Calculations on Si3Ge (P-4m2) at a substitutional Bi doping level of 1.5×10²¹/cm³ (4.17% of Si positions) (ordered alloy, periodic array of neutral dopants, site beside 2 Si and 2 Ge, at the undoped r2SCAN lattice, site symmetry mm2, no spin-orbit coupling) with DFT-r2SCAN (remark: the same calculation in HSE06 missed its lab check; another form is close in energy, and other methods may prefer it) yield an optical mass m_opt of the unperturbed host bands filled to the same electron concentration of 0.461 m_e and an unscreened plasmon energy of the undoped host at matched electron density in the rigid-band approximation (RBA) of 2.12 eV.
Calculations on Se-site-doped 2H-WSe2 (P63/mmc) with an atomic ratio As/(Se + As) of 1.56% (5.0×10²⁰ cm⁻³) (layered bulk, neutral dopants in a periodic supercell, undoped r2SCAN+rVV10 lattice parameters, without SOC) with TASK on r²SCAN+rVV10 geometries (remark: the same calculation in HSE06 missed its lab check; the sampled k-points may miss some valleys) yield an optical mass of the pristine host at the same hole density with compensating jellium of 0.837 m_e and an unscreened plasma frequency ħω_p (undoped host, same hole density, compensating jellium) of 0.911 eV.
Calculations on 4H-SiC (P63mc) with Sb on 2.78% of the Si sites (1.3×10²¹ cm⁻³) (periodic array of neutral dopants, site beside 4 C (quasi-cubic), at the undoped r2SCAN lattice, site symmetry 3m, no spin-orbit coupling) with LAK on r²SCAN geometries (remark: the same calculation in HSE06 missed its lab check; another form is close in energy, and other methods may prefer it) yield an optical mass m_opt of the unperturbed host bands filled to the same electron concentration of 0.456 m_e and an unscreened plasmon energy of the undoped host at matched electron density in the rigid-band approximation (RBA) of 2.02 eV.
Calculations on 2H-MoS2 (P63/mmc) with V on 12.5% of the Mo sites (2.3×10²¹ cm⁻³) (bulk layered crystal, periodic array of neutral dopants, at the undoped r2SCAN+rVV10 lattice, no spin-orbit coupling) with LAK on r²SCAN+rVV10 geometries (remark: the same calculation in HSE06 missed its lab check) yield a m_opt (pristine host, rigid-band model, equal hole density) of 0.968 m_e and a rigid-band unscreened plasma energy of the pristine host at equal hole density of 1.81 eV.
With TASK on r²SCAN geometries, we obtain for Si3Ge (P-4m2) doped with arsenic to 3.8×10²⁰ cm⁻³ (3.12% of the germanium sites) (ordered alloy, neutral dopants in a periodic supercell, undoped r2SCAN lattice parameters, without SOC) (remark: the same calculation in HSE06 missed its lab check) an optical mass m_opt of the unperturbed host bands filled to the same electron concentration of 0.433 m_e and an unscreened plasmon energy of the undoped host at matched electron density in the rigid-band approximation (RBA) of 1.10 eV.
Calculations on 4H-SiC (P63mc) at a substitutional B doping level of 7.6×10²⁰/cm³ (1.56% of Si lattice sites) (neutral dopant in a periodic supercell, hexagonal site with 4 C neighbors, undoped r2SCAN lattice parameters, 3m site symmetry, without SOC) with TASK on r²SCAN geometries (remark: the same calculation in HSE06 missed its lab check; another form is close in energy, and other methods may prefer it) yield a m_opt (pristine host, rigid-band model, equal hole density) of 1.05 m_e and a rigid-band unscreened plasma energy of the pristine host at equal hole density of 0.999 eV.
Calculations on the 2H polytype of MoSe2 (P63/mmc) with niobium replacing 12.5% of the molybdenum (2.0×10²¹ dopant atoms per cm³) (layered bulk, neutral dopants in a periodic supercell, undoped r2SCAN+rVV10 lattice parameters, without SOC) with r²SCAN on r²SCAN+rVV10 geometries (remark: the same calculation in HSE06 missed its lab check; the sampled k-points may miss some valleys) yield an optical mass of the pristine host at the same hole density with compensating jellium of 1.07 m_e and an unscreened plasma frequency ħω_p (undoped host, same hole density, compensating jellium) of 1.61 eV.
With TASK on r²SCAN geometries, we obtain for crystalline silicon (Fd-3m) doped to 1.5×10²¹ cm⁻³ with substitutional boron (3.12 atomic percent) (periodic charge-neutral doping, pristine r2SCAN lattice constants, SOC not included) (remark: the same calculation in HSE06 missed its lab check) a m_opt (pristine host, rigid-band model, equal hole density) of 0.362 m_e and a rigid-band unscreened plasma energy of the pristine host at equal hole density of 2.43 eV.
With HSE06 on r²SCAN geometries, we obtain for Si3Ge (P-4m2) doped with bismuth to 7.5×10²⁰ cm⁻³ (6.25% of the germanium sites) (ordered alloy, neutral dopants in a periodic supercell, undoped r2SCAN lattice parameters, without SOC) (remark: this method missed its lab check; the sampled k-points may miss some valleys) an optical effective mass for the same electron doping modelled by a uniform neutralising background instead of dopants of 0.428 m_e and an unscreened plasma frequency of the undoped host with the same number of electrons in a jellium background of 1.56 eV.
With HSE06 on r²SCAN geometries, we obtain for Si3Ge:P (space group P-4m2, 4.17% of Si sites, [P] = 1.5×10²¹ cm⁻³) (ordered alloy, periodic array of neutral dopants, site beside 4 Si, at the undoped r2SCAN lattice, site symmetry -42m, no spin-orbit coupling) (remark: this method missed its lab check; another form is close in energy, and other methods may prefer it) an optical mass m_opt of the unperturbed host bands filled to the same electron concentration of 0.446 m_e and an unscreened plasmon energy of the undoped host at matched electron density in the rigid-band approximation (RBA) of 2.16 eV.
Calculations on P-doped 4H-SiC (P6₃mc, 1.0×10²¹ cm⁻³, 2.08% of Si sites substituted) (r2SCAN cell dimensions of the dopant-free crystal, periodic neutral dopants, k site 4-fold coordinated by C, local point group 3m, spin-orbit effects excluded) with HSE06 on r²SCAN geometries (remark: this method missed its lab check; another form is close in energy, and other methods may prefer it) yield an optical mass m_opt of the unperturbed host bands filled to the same electron concentration of 0.421 m_e and an unscreened plasmon energy of the undoped host at matched electron density in the rigid-band approximation (RBA) of 1.82 eV.
Calculations on diamond-structure Si (Fd-3m) in which B replaces 1.85% of the atoms (N_B = 9.2×10²⁰ cm⁻³) (periodic charge-neutral doping, pristine r2SCAN lattice constants, SOC not included) with DFT-r2SCAN (remark: the same calculation in HSE06 missed its lab check) yield a m_opt (pristine host, rigid-band model, equal hole density) of 0.372 m_e and a rigid-band unscreened plasma energy of the pristine host at equal hole density of 1.85 eV.
Calculations on 3C-SiC:P (F-43m, [P] = 1.5×10²¹ cm⁻³, 3.12% of C sites) (periodic charge-neutral doping, pristine r2SCAN lattice constants, SOC not included) with HSE06 on r²SCAN geometries (remark: this method missed its lab check) yield an optical mass m_opt of the unperturbed host bands filled to the same electron concentration of 0.362 m_e and an unscreened plasmon energy of the undoped host at matched electron density in the rigid-band approximation (RBA) of 2.40 eV.
With DFT-r2SCAN, we obtain for Si3Ge in the P-4m2 structure with 1.56% substitution of Ge by P (dopant density 1.9×10²⁰ cm⁻³) (ordered alloy, neutral dopants in a periodic supercell, undoped r2SCAN lattice parameters, without SOC) (remark: the same calculation in HSE06 missed its lab check; the sampled k-points may miss some valleys) an optical effective mass for the same electron doping modelled by a uniform neutralising background instead of dopants of 0.451 m_e and an unscreened plasma frequency of the undoped host with the same number of electrons in a jellium background of 0.759 eV.
With LAK on r²SCAN+rVV10 geometries, we obtain for Mo-site-doped 2H-MoS2 (P63/mmc) with an atomic ratio Nb/(Mo + Nb) of 4.17% (7.7×10²⁰ cm⁻³) (layered bulk, neutral dopants in a periodic supercell, undoped r2SCAN+rVV10 lattice parameters, without SOC) (remark: the same calculation in HSE06 missed its lab check) a m_opt (pristine host, rigid-band model, equal hole density) of 0.853 m_e and a rigid-band unscreened plasma energy of the pristine host at equal hole density of 1.11 eV.
Calculations on Si3Ge (P-4m2) with Al on 3.12% of the Ge sites (3.8×10²⁰ cm⁻³) (ordered alloy, periodic array of neutral dopants, at the undoped r2SCAN lattice, no spin-orbit coupling) with DFT-r2SCAN (remark: the same calculation in HSE06 missed its lab check) yield a m_opt (pristine host, rigid-band model, equal hole density) of 0.324 m_e and a rigid-band unscreened plasma energy of the pristine host at equal hole density of 1.27 eV.
Calculations on Si (Fd-3m) with Sb on 0.781% of the Si sites (3.9×10²⁰ cm⁻³) (periodic array of neutral dopants, at the undoped r2SCAN lattice, no spin-orbit coupling) with HSE06 on r²SCAN geometries (remark: this method missed its lab check) yield an optical mass m_opt of the unperturbed host bands filled to the same electron concentration of 0.333 m_e and an unscreened plasmon energy of the undoped host at matched electron density in the rigid-band approximation (RBA) of 1.27 eV.